Ru3Zr2HfGe2Si in Amm2; MACE-MPA-0 (machine-learned potential) (remark: doubtful: the cell and its end members may not have kept one structure); energy of mixing from Hf3Ru3Ge2Si and Zr3Ru3Ge2Si in the P-62m structure -0.386 meV/atom